Calculated properties

| crystal | symmetry | case | method | δIS(¹¹⁹Sn) [mm/s] |
|---|---|---|---|---|
| rhombohedral ZrSnW2N6 | No. 146 | element: Sn | r2SCAN+rVV10, calibrated | 1.71 |